DFT results

Formula	Case	Method	Energy of mixing from In2SeS and Ga2SeS as such sheets [meV/atom]
Ga2 In4 S3 Se3	2D slab	DFT-PBEsol	12.35